Computed values

r2SCAN+D3(BJ) gives Ga5Al3Se5S3 [P3m1] a theoretical bandgap of 1.36 eV.

MS2 predicts that LiIrPb2O6 [R3] has a theoretical bandgap of 0.00 eV.